{"formula": "Lu(SeO3)Cl", "sg": "Pnma, no. 62", "xc": "r²SCAN", "Lu 5d orbital occupancy per atom": 1.2, "centroid of the occupied Lu 5d PDOS (E_VBM = 0) [eV]": -2.74, "Lu 4f orbital occupancy per atom": 14, "centroid of the occupied Lu 4f PDOS (E_VBM = 0) [eV]": -2.03, "Se 4p orbital occupancy per atom": 2.1, "centroid of the occupied Se 4p PDOS (E_VBM = 0) [eV]": -4.62}
{"formula": "LiCu2Se2", "sg": "P-3m1, no. 164", "xc": "r²SCAN", "Cu 3d orbital occupancy per atom": 9.7, "normalized first moment of the occupied Cu 3d projected density of states about E_F [eV]": -2.33, "Se 4p orbital occupancy per atom": 5.0, "normalized first moment of the occupied Se 4p projected density of states about E_F [eV]": -3.38}
{"formula": "Pd2CuZn", "sg": "P4/mmm", "xc": "r²SCAN", "Pd 4d orbital occupancy per atom": 9.5, "normalized first moment of the occupied Pd 4d projected density of states about E_F [eV]": -3.09, "Cu 3d orbital occupancy per atom": 9.8, "normalized first moment of the occupied Cu 3d projected density of states about E_F [eV]": -2.22, "Zn 3d orbital occupancy per atom": 10, "normalized first moment of the occupied Zn 3d projected density of states about E_F [eV]": -7.36}
{"formula": "TiNbCrIr", "sg": "F-43m, no. 216", "xc": "r²SCAN", "Ti 3d orbital occupancy per atom": 2.8, "normalized first moment of the occupied Ti 3d projected density of states about E_F [eV]": -2.43, "Nb 4d orbital occupancy per atom": 4.2, "normalized first moment of the occupied Nb 4d projected density of states about E_F [eV]": -3.12, "Cr 3d orbital occupancy per atom": 5.3, "normalized first moment of the occupied Cr 3d projected density of states about E_F [eV]": -1.47}